AgSc3Mg4 in Im-3m, No. 229
functional: HSE06 hybrid DFT
remark: doubtful: it includes the strain energy of another functional's geometry
MgSc–MgAg mixing energy (Pm-3m endmembers as reference): 55.41 meV per atom